Formula; Symmetry; System; Method; Remark; Result
2H polytype of WS2 (P63/mmc) with tantalum replacing 12.5% of the tungsten (2.3×10²¹ dopant atoms per cm³); -; ordered uncharged dopants in a bulk layered crystal, r2SCAN+rVV10-optimized lattice of the undoped material, spin-orbit effects ignored; LAK on r²SCAN+rVV10 geometries; not checked against measurements; "E_VBM − E_F (pristine host, rigid bands, equal hole concentration) 0.759 eV; rigid-band DOS at E_F of the host at the same p-type carrier concentration 9.1e+21 per eV per cm³"
bare Ru(0001) surface; -; ordered monolayer of the carboxylic acid C13H26O2 (R-COOH → RCOO* + ½ H2, R = dodecyl); BEEF-vdW on rev-vdW-DF2 geometries; this kind of calculation missed its lab check; molecular areal density of lowest energy per molecule (candidates 3.97, 4.54 and 5.29) 5.29 molecules/nm²
the reaction Si3H8* → SiH3SiHSiH3* + H* on Si-terminated IrSi(011) (axes b < a < c); -; -; rev-vdW-DF2; "this method missed its lab check; it probably has a faster way to split; no saddle was found on the path; the top lies below the separated reactants or products"; "barrier along the proposed path, relative to the adsorbed reactant -0.02 eV; highest energy on the proposed pathway, relative to the vapor-phase reactant -0.61 eV"
Ta_2 cluster on the clean W-terminated WC(0001) surface; -; lowest total energy among the structures sampled, no cluster-surface reaction; RPBE; the same calculation in r2SCAN+rVV10 missed its lab check; "energy gain per atom on clustering of isolated adatoms (positive if clustering is favorable) 0.34 eV; E_detach (one atom to an isolated adatom) 0.67 eV; formation energy per atom with respect to bulk metal 1.30 eV; per-atom atomisation energy of the adsorbed cluster into gas-phase atoms, leaving the clean slab 6.17 eV"
amorphous InGaZnO4 (cooled at 3 K/ps); -; Ga atom (bonded to 4 O at 1.79 to 1.88 Å), defect-free, quenched sample 7; HSE06 on r²SCAN geometries; "such values missed their lab check; a learned potential made the glass"; gallium-71 quadrupolar coupling C_Q -18.5 MHz
α-quartz silica; P3221, no. 154; Mg_Si–V_O pair, charge -1, spin 1/2, about C1 symmetry, nucleus: O with 2 Si at 1.62 Å, 1.62 Å from the atom with the most spin; hybrid DFT (HSE06); -; site-projected net spin of p character (PAW sphere) 0.029 electrons
alpha-silicon nitride; -; point defect Sb_Si, 6c site, 4-fold coordinated by nitrogen, average site–N distance 1.74 Å; G₀W₀@r²SCAN + r²SCAN relaxation energies; "an unsure finite-size correction; the carriers may be the host's own; a charge may not be stable; the host's gap may be too narrow; not converged with the cell's size; not checked against measurements"; (-2/-3) thermodynamic transition level above the valence band edge 5.88 eV
BOC(CF3)(CHC(CF3)(O)) on the (111) surface of iridium; -; -; rev-vdW-DF2; -; "closest B(ads)–Ir(surf) contact 2.10 Å; closest C(ads)–Ir(surf) contact 2.13 Å; closest O(ads)–Ir(surf) contact 2.00 Å; internal B-O bond length of the adsorbate 1.38 Å; longest intra-adsorbate O-C bond length 1.46 Å; d_max(C-C) within the adsorbate 1.56 Å"
amorphous In-Ga-Zn oxide (In:Ga:Zn = 2:1:1); -; "Zn atom (bonded to 3 O; to 4 O without the defect; 3.50 Å from the defect) at an O vacancy holding one H (charge -1; as H on metal; the missing O was bonded to 2 In and 1 Ga; nearest metals Ga at 1.5 Å, In at 1.7 Å, In at 2.3 Å, Ga at 3.8 Å and In at 3.9 Å)"; DFT (r2SCAN); "not checked against measurements; a learned potential made the glass; metals trap two of the electrons, and in HSE06 such forms are almost never as stable as charge +1; without the cell's charged background, about 0.2 eV higher per unit of positive charge; with the core hole its sign may differ"; "ΔE_B(Zn 1s, initial state) with respect to the pristine-film Zn average 0.43 eV; initial-state Zn 1s core-level binding energy shift relative to the same atom in the defect-free structure 0.30 eV"
transition state of the gas-phase reaction Hf(CH3)2Cp2 + SiH(OSiH3)3 → Hf(Si(OSiH3)3)(CH3)Cp2 + CH4; -; "singlet path; second reactant: a molecular model of a hydride; surface modeled: silica"; ωB97X-D3(BJ); -; "imaginary frequency magnitude 1031 cm⁻¹; additional inter-reactant Hf–H bond distance 1.89 Å; MBO of the extra Hf–H bond between the two reactants 0.32; additional inter-reactant C–Si bond distance 2.74 Å; MBO of the extra C–Si bond between the two reactants 0.15; total Hirshfeld charge of the reactant 1 fragment 0.15 e"
amorphous indium gallium oxide (In:Ga = 2:1 in atomic ratio) with interstitial hydrogen; -; averaged across sites; hybrid DFT (HSE06); "a learned potential made the glass; not checked against measurements"; E_m,min for one proton hop to another O, q = +1 0.74 eV
gas-phase dissociative electron attachment e⁻ + SiCpCl3 → SiCl3⁻ + Cp; -; -; r²SCAN-D4//ωB97X-D3(BJ); not checked against measurements; thermochemical threshold at 0 K 0.20 eV
pristine InP(110); -; "surface In atom (bonded to 3 P, and to Cl of the adsorbate; 0.3 Å below the adsorbate-free surface's top heavy atom) beside the adsorbed product of the step MoO2Cl2 → MoO2Cl* + Cl*, θ = 0.68 nm⁻²"; HSE06 ΔSCF on r²SCAN+rVV10 geometries; "its lab check passed, but had no case like this; its calibration, in a metal, may not carry over; the product may have lower forms"; In 3d5/2 XPS binding energy referred to the vacuum level of the surface before adsorption and calibrated to a single measured peak 449.37 eV
dissociative ionization of gas-phase YH2 by electron impact to give YH⁺ + H + 2e⁻; -; -; ωB97M-V//ωB97X-D3(BJ); not checked against measurements; thermochemical threshold at 0 K 8.92 eV
a 4-atom Cu cluster on Si(111), with one H on each top Si atom; -; lowest form found, unreacted with the surface; r²SCAN+rVV10; "this method missed its lab check; rests on an intact structure that is metastable against reacting with the surface"; "formation energy per atom with respect to bulk metal 1.58 eV; per-atom atomisation energy of the adsorbed cluster into gas-phase atoms, leaving the clean slab 2.56 eV; energy required to break up into separate 2- and 2-atom clusters on the surface 1.95 eV"
perovskite-type CaZrO3; -; film orientation (001), biaxial strain 0%, space group Pnma (No. 62), pseudocubic frame with a ≤ b, single domain, temperature 0 K, constant strain; DFT (LDA); not checked against measurements; "ΔD/(ε_0 ΔE) normal to the film between E = ±1 MV/cm 27.9; P_ind normal to the film (E = 1 MV/cm) 2.38 μC cm⁻²; energy density ∫E dP on charging to 1 MV/cm along the surface normal 1.19 J/cm³"
180° wall between polar domains on the (10-10) plane of wurtzite Al0.833Mg0.083Si0.083N; -; inversion boundary IDB* with zigzag structure, one sample of random alloy disorder on 216 sites; PBEsol on r²SCAN+rVV10 geometries; not checked against measurements; "DW energy 258 mJ/m²; mean domain-wall motion barrier (rigid planar wall, one step) 485 mJ/m²"
MoO2Cl2 on an initially clean (110) surface of RuAl; -; coverage 1.00 per nm², reacted: split into MoOCl2 (on Al and Ru) and O (on Al and Ru), 1 Mo-O bond opened; vdW-DF2; "the same calculation in r2SCAN+rVV10 missed its lab check; other products may be lower"; reaction energy for chemisorption from the gas, with reaction at the surface (negative = exothermic) -2.15 eV
CoSi(100) slab with one N atom substituted at the Si site 3.0 Å below its Co/Si-terminated surface; -; N moves off-site on relaxation; RPBE on rescaled rev-vdW-DF2 geometries; "the same calculation in rev-vdW-DF2 missed its lab check on pure metals; run without spin, though it may be magnetic"; energy of the impurity at this site relative to the same kind of site 4.4 Å deep (negative means more stable here) -0.37 eV
NiSi; Pnma; Cr on Ni's site; DFT (PBEsol); it's magnetic in only some functionals; on-site magnetic moment of the Cr point defect, component along the net moment of the supercell 0.00 μ_B
Si-rich hydrogenated amorphous silicon nitride (a-SiN:H, 13 at.% H, Si52N56H16 supercell); -; reaction Si-N + NH3 → Si-NH2 + H-N of one molecule with one Si-N bond, at the bond with the most stable TS found; rev-vdW-DF2 on r²SCAN+rVV10 geometries; "barely checked against measurements; the glass is a bond-switching model; probably about 0.2 eV too low, to judge by coupled cluster on molecules"; energy barrier relative to the most stable pre-reaction complex at the bond 1.01 eV
amorphous-phase AlOF; -; ligand transfer F* + Hacac → acac* + HF, which hands acac to a top Al atom (originally bonded to 4 F and 2 O), 1.39 nm² supercell; RPBE//r²SCAN+rVV10; "r2SCAN+rVV10 missed its lab check on barriers; a higher saddle may lie on the way; a lower path may exist; one site of one small amorphous model; other bonds change too; the barrier may be largely the molecule's release from another site; the starting site has a lower form"; E_TS − E_products(ads) 0.16 eV
C2/m β-Ga2O3 as a free-standing (100) film of 6 cation layers; -; indexed on a 12.2 × 3.0 × 5.8 Å cell, 2×1 cell, with 1 × (3 O replaced by 2 N) on each face per 35 Å² cell; r²SCAN+rVV10; not checked against measurements; "expansion (+) or contraction (−) of the 1–2 cation layer spacing relative to bulk (numbering starts at the outermost layer, both faces averaged) -1.2 %; expansion (+) or contraction (−) of the 2–3 cation layer spacing relative to bulk (numbering starts at the outermost layer, both faces averaged) -0.1 %; expansion (+) or contraction (−) of the 3–4 cation layer spacing relative to bulk (numbering starts at the outermost layer, both faces averaged) -0.1 %"
the gas-phase reaction SeHF → Se + HF; -; -; transition-state theory on PBE0-D3(BJ); "not checked against measurements; the products need a change of spin"; "log10 of the high-pressure-limit rate constant in s⁻¹ at 200 °C -8.7; log10 of the high-pressure-limit rate constant in s⁻¹ at 300 °C -4.8; log10 of the high-pressure-limit rate constant in s⁻¹ at 400 °C -2.1"